DFT results

m-hafnium oxide, P at the O position, on O bonded to 3 Hf at 2.08 Å on average, magnetization 1 μB per cell at charge 0 and 0 μB per cell at charge -1
functional: hybrid DFT (HSE06)
remark: one charge is never the lowest (negative U); such energies were too low in their lab check
vertical emission energy if radiative (electron capture at charge 0): 1.48 eV
vertical photoionization energy (electron release from charge -1): 3.39 eV

β-silicon nitride, Os at the Si position, spin-polarized, total moment 1 μB at charge state -1 and 0 μB at charge state -2, not the lowest-energy structure but a metastable one at charge state -2
functional: DFT (r2SCAN)
remark: one charge is never the lowest (negative U); a lower electronic state was found; such energies were too low in their lab check
vertical emission energy if radiative (electron capture at charge -1): 0.25 eV
vertical photoionization energy (electron release from charge -2): 1.79 eV
vertical emission energy if radiative (hole capture at charge -2): 3.20 eV
vertical photoionization energy (hole release from charge -1): 4.74 eV

diamond cubic Si (space group Fd-3m), Sn on Si's site next to interstitial H, net spin 0 μB at charge +1 and 1 μB at charge 0, in a metastable form at charge +1
functional: hybrid DFT (HSE06)
remark: one charge is never the lowest (negative U); such energies were too low in their lab check
vertical emission energy if radiative (electron capture at charge +1): 0.90 eV
vertical photoionization energy (hole release from charge +1): 0.24 eV

corundum (alumina), interstitial O, N↑ − N↓ equivalent to 2 μB at q = +2 and 1 μB at q = +1
functional: DFT (r2SCAN)
remark: the same atoms are lower as another defect; the spin is unsure; one charge would lose its carrier to a band; such energies were too low in their lab check
vertical emission energy if radiative (electron capture at charge +2): 6.50 eV
vertical photoionization energy (hole release from charge +2): 0.65 eV

β-gallium oxide (space group No. 12), Hg at the Ga position, on Ga bonded to 6 O at 2.00 Å on average, magnetization 2 μB per cell at charge +1 and 1 μB per cell at charge 0
functional: DD-r2SCAN
remark: the host also self-traps holes; such values missed their lab check
vertical emission energy if radiative (hole capture at charge 0): 0.86 eV
vertical photoionization energy (hole release from charge +1): 2.63 eV

monoclinic ZrO2 (space group P21/c), Mo on Zr's site, net spin 0 μB at charge +2 and 1 μB at charge +1
functional: DD-r2SCAN
remark: such values missed their lab check
vertical emission energy if radiative (electron capture at charge +2): 2.65 eV
vertical photoionization energy (electron release from charge +1): 4.58 eV

α-quartz SiO2 (space group P3221), Al on Si's site, net spin 2 μB at charge +1 and 1 μB at charge 0
functional: HISS
remark: such values missed their lab check
vertical emission energy if radiative (electron capture at charge +1): 6.52 eV
vertical photoionization energy (hole release from charge +1): 2.45 eV

InGaZnO4 (IGZO) (space group No. 10), N at the O position, cation-ordered model, O sublattice site surrounded by 2 Ga + 2 Zn at 1.99 Å on average, spin moment 2 μB at charge +1 and 1 μB at charge 0, higher-energy local minimum at charge 0
functional: hybrid DFT (HSE06)
remark: one charge is never the lowest (negative U); such energies were too low in their lab check
vertical emission energy if radiative (electron capture at charge +1): 1.37 eV
vertical photoionization energy (electron release from charge 0): 2.96 eV
vertical emission energy if radiative (hole capture at charge 0): 0.06 eV
vertical photoionization energy (hole release from charge +1): 1.65 eV

4H-silicon carbide, interstitial Si, N↑ − N↓ equivalent to 1 μB at q = +3 and 0 μB at q = +2
functional: DFT (r2SCAN)
remark: one charge is never the lowest (negative U); such energies were too low in their lab check
vertical emission energy if radiative (electron capture at charge +3): 1.76 eV
vertical photoionization energy (electron release from charge +2): 2.45 eV
vertical emission energy if radiative (hole capture at charge +2): 0.16 eV
vertical photoionization energy (hole release from charge +3): 0.85 eV

wurtzite GaN (space group P63mc), Re on Ga's site, net spin 0 μB at charge +4 and 1 μB at charge +3
functional: hybrid DFT (HSE06)
remark: an unsure charge correction; such energies were too low in their lab check
vertical emission energy if radiative (electron capture at charge +4): 2.39 eV
vertical photoionization energy (hole release from charge +4): 0.82 eV

diamond-cubic Ge (space group Fd-3m), Y on Ge's site, net spin 0 μB at charge +1 and 1 μB at charge 0
functional: DD-r2SCAN
remark: it has rearranged away from the named sites; one charge is never the lowest (negative U); such values missed their lab check
vertical emission energy if radiative (electron capture at charge +1): 0.65 eV

zinc-blende gallium phosphide, O at the P position, N↑ − N↓ equivalent to 0 μB at q = +1 and 1 μB at q = 0
functional: hybrid DFT (HSE06)
remark: this level is far from its measurements; such energies were too low in their lab check
vertical emission energy if radiative (electron capture at charge +1): 0.57 eV
vertical photoionization energy (electron release from charge 0): 1.30 eV
vertical emission energy if radiative (hole capture at charge 0): 0.95 eV
vertical photoionization energy (hole release from charge +1): 1.69 eV